Calculated properties

According to r²SCAN, the $\mathrm{V_{O}}$-$\mathrm{Ca_{Hf}}$ complex in monoclinic HfO$_{2}$ (on the O site with 3 Hf neighbours at a mean 2.08 Å, net spin 1 μB at charge +1 and 0 μB at charge 0) (remark: one charge is never the lowest (negative U); one charge would lose its carrier to a band; such values missed their lab check) has an effective vibrational energy ħΩ of the charge +1 state along the +1/0 configuration coordinate of 18 meV, an E$_{rel}$ (q = 0, from the q = +1 geometry) of 0.94 eV, a Huang–Rhys factor S for relaxation in charge state 0 from the geometry of charge state +1 of 25, an effective vibrational energy ħΩ of the charge 0 state along the +1/0 configuration coordinate of 30 meV and a PL band width W(0 K) for electron capture by the +1 state of 0.55 eV. According to r²SCAN, the $\mathrm{V_{In}}$-$\mathrm{Zn_{In}}$ complex in bixbyite In$_{2}$O$_{3}$ (on the In site with 6 O neighbours at a mean 2.18 Å and the In site with 6 O neighbours at a mean 2.19 Å, net spin 4 μB at charge +2 and 3 μB at charge +1) (remark: the same atoms are lower as another defect; the spin is unsure; one charge would lose its carrier to a band; such values missed their lab check) has an effective vibrational energy ħΩ of the charge +2 state along the +2/+1 configuration coordinate of 18 meV, an E$_{rel}$ (q = +1, from the q = +2 geometry) of 0.35 eV, a Huang–Rhys factor S for relaxation in charge state +1 from the geometry of charge state +2 of 8.7, an effective vibrational energy ħΩ of the charge +1 state along the +2/+1 configuration coordinate of 23 meV and a PL band width W(0 K) for electron capture by the +2 state of 0.32 eV. At the r²SCAN level, $\mathrm{V_{Ti}}$ in rutile (O$_{2}$Ti) (net spin 1 μB at charge -3 and 0 μB at charge -4) (remark: one charge is never the lowest (negative U); one charge would lose its carrier to a band; depends on the cell's size; such values missed their lab check) shows an effective vibrational energy ħΩ of the charge -3 state along the -3/-4 configuration coordinate of 28 meV, an E$_{rel}$ (q = -4, from the q = -3 geometry) of 1.21 eV, a Huang–Rhys factor S for relaxation in charge state -4 from the geometry of charge state -3 of 29, an effective vibrational energy ħΩ of the charge -4 state along the -3/-4 configuration coordinate of 37 meV and a PL band width W(0 K) for electron capture by the -3 state of 0.61 eV. According to r²SCAN, the $\mathrm{Sn_{In}}$-$\mathrm{N_{O}}$ complex in GaInO$_{4}$Zn (P2/m) (with its cations ordered, on the In site with 6 O neighbours at a mean 2.19 Å and the O site with 3 In + 1 Zn neighbours at a mean 2.12 Å, net spin 2 μB at charge +2 and 1 μB at charge +1, in a metastable form at charge +1) (remark: one charge is never the lowest (negative U); the pair isn't bound at some charges; one charge would lose its carrier to a band; such values missed their lab check) has an effective vibrational energy ħΩ of the charge +2 state along the +2/+1 configuration coordinate of 21 meV, an E$_{rel}$ (q = +1, from the q = +2 geometry) of 0.65 eV, a Huang–Rhys factor S for relaxation in charge state +1 from the geometry of charge state +2 of 17, an effective vibrational energy ħΩ of the charge +1 state along the +2/+1 configuration coordinate of 28 meV and a PL band width W(0 K) for electron capture by the +2 state of 0.42 eV. According to HSE, $\mathrm{O_{i}}$ in bixbyite O$_{3}$Y$_{2}$ (net spin 0 μB at charge +2 and 1 μB at charge +1) (remark: one vibration describes it poorly; such values missed their lab check) has an effective vibrational energy ħΩ of the charge +2 state along the +2/+1 configuration coordinate of 62 meV, a Huang–Rhys factor S for relaxation in charge state +1 from the geometry of charge state +2 of 94 and an effective vibrational energy ħΩ of the charge +1 state along the +2/+1 configuration coordinate of 46 meV. According to DD-r2SCAN, Mg on Zr's site in monoclinic ZrO2 (P21/c) (net spin 1 μB at charge +1 and 0 μB at charge 0) (remark: the same atoms are lower as another defect; such values missed their lab check) has an effective vibrational energy ħΩ of the charge +1 state along the +1/0 configuration coordinate of 39 meV, an E$_{rel}$ (q = 0, from the q = +1 geometry) of 1.57 eV, a Huang–Rhys factor S for relaxation in charge state 0 from the geometry of charge state +1 of 31, an effective vibrational energy ħΩ of the charge 0 state along the +1/0 configuration coordinate of 46 meV and a PL band width W(0 K) for electron capture by the +1 state of 0.65 eV.